orthorhombic KB₄C₂N₃ [Cmcm, #63] | HSE06 | computed E_g (direct): 2.68 eV